PdCuTe2Se2 in P2, superlattice with 4/4 periodicity / r2SCAN meta-GGA / average distance between Te and its 3 nearest neighbours: 2.709 Å / average distance between Se and its 3 nearest neighbours: 2.480 Å